Computed values

Formula, Symmetry, Case, Method, E_vac − EF [eV]
orthorhombic Ba2Au3, Cmcm, "(001)-oriented surface, terminated by Ba2Au3 over Ba2Au3", r2SCAN meta-GGA, 2.69
NiPd2, I4/mmm, "(001) surface, ending in Pd over Ni", r2SCAN meta-GGA, 4.87
trigonal Ca2Ni3CuSi2, P3m1, "(10-10)-oriented surface, terminated by a half-occupied layer of CaNiCu over 2 Si", r2SCAN meta-GGA, 3.41
hexagonal Mg5Pd2, P6_3/mmc, "(0001)-oriented surface, terminated by a half-occupied layer of Mg over 3 Mg", r2SCAN meta-GGA, 3.37
Y8SiAs4S3, R-3m, "(0001) surface, ending in half a plane of Y over 4 As", r2SCAN meta-GGA, 2.15
orthorhombic HoWB4, Pbam, "(211)-oriented surface, terminated by HoWB4 over HoWB4", r2SCAN meta-GGA, 4.12
tetragonal Mn4Co5Ga, P4/mmm, "(100)-oriented surface, terminated by 5 Co over Mn4Ga", r2SCAN meta-GGA, 4.05
orthorhombic ScO, Pmmn, "(001)-oriented surface, terminated by O over Sc", r2SCAN meta-GGA, 4.07